Calculated properties

Within PBEsol, Al4PAs2Sb in R3m (at 1.5 GPa) is found to have a volume of 23.3 Å³ per atom.